Simulation summary

transition-state theory on optB88-vdW//r2SCAN+rVV10 gives the reaction [C8H20NSi]* + HfCl4 → Cl* + [C8H20NSi]HfCl3* at a full inhibitor layer of butyl(dimethylamino)dimethylsilane (bound by SiMe2(nBu)(NMe2) → SiC8H20N* + ½ H2; 1.3 per nm²) on bare Cu(111) (1.48 nm² cell, gas at 10 Pa) (remark: not checked against measurements; the product can fall back, so it assumes a further step that takes 1 s; with estimated vibrations) a base-10 logarithm of the per-site net rate in s⁻¹ at 150 °C, assuming no competing reactions of -15.8, a base-10 logarithm of the per-site net rate in s⁻¹ at 250 °C, assuming no competing reactions of -15.1 and a base-10 logarithm of the per-site net rate in s⁻¹ at 350 °C, assuming no competing reactions of -14.6.

transition-state theory on rev-vdW-DF2//r2SCAN+rVV10 gives the reaction [C4H10O3P]H* + HfCl4 → [C4H10O3P]HfCl3* + HCl at a full inhibitor layer of butylphosphonic acid (bound by BuPO3H2 + OH* → PC4H10O3* + H2O; 4.5 per nm²) on hydroxylated m-ZrO₂(1̄11) with 4.5 bridging OH/nm² (1.33 nm² surface unit cell, gas-phase pressure of 10 Pa) (remark: not checked against measurements; a chelated product may be lower; an unconfirmed saddle; the reference layer relaxed to a lower form; with estimated vibrations) a base-10 logarithm of the per-site net rate in s⁻¹ at 150 °C, assuming no competing reactions of -4.5, a base-10 logarithm of the per-site net rate in s⁻¹ at 250 °C, assuming no competing reactions of -3.7 and a base-10 logarithm of the per-site net rate in s⁻¹ at 350 °C, assuming no competing reactions of -3.1.

transition-state theory on r2SCAN+rVV10 gives the reaction Ru(tmm)(CO)3 → C7H5O3Ru* + H* (by C-H scission; Ru(tmm)(CO)3 = tricarbonyl(trimethylenemethane)ruthenium) at a full inhibitor layer of trimethoxy(propyl)silane (bound by Si(nPr)(OMe)3 → SiC6H15O3* + ½ H2; 1.8 per nm²) on Pt(111) (clean surface) (1.67 nm² surface unit cell, gas-phase pressure of 10 Pa) (remark: not checked against measurements; an unconfirmed saddle; assumes that the H is carried off; with estimated vibrations) a base-10 logarithm of the per-site net rate in s⁻¹ at 150 °C, assuming no competing reactions of -13.6, a base-10 logarithm of the per-site net rate in s⁻¹ at 250 °C, assuming no competing reactions of -11.4 and a base-10 logarithm of the per-site net rate in s⁻¹ at 350 °C, assuming no competing reactions of -9.8.

transition-state theory on rev-vdW-DF2//r2SCAN+rVV10 predicts that the reaction Hf(MeCp)2Me(OMe) → Hf(MeCp)2(OMe)* + Me* (Hf(MeCp)2Me(OMe) = methoxo(methyl)bis(methylcyclopentadienyl)hafnium) at a full inhibitor layer of 3-hexyne (bound by hexyne → C6H9* + ½ H2; 3.2 per nm²) on Ru(0001) (clean surface) (1.57 nm² surface unit cell, gas-phase pressure of 10 Pa) (remark: not checked against measurements; a product has no bond to the surface, and might desorb; an unconfirmed saddle; the product can fall back, so it assumes a further step that takes 1 s; with estimated vibrations) has a base-10 logarithm of the per-site net rate in s⁻¹ at 150 °C, assuming no competing reactions of -26.6, a base-10 logarithm of the per-site net rate in s⁻¹ at 250 °C, assuming no competing reactions of -22.4 and a base-10 logarithm of the per-site net rate in s⁻¹ at 350 °C, assuming no competing reactions of -20.4.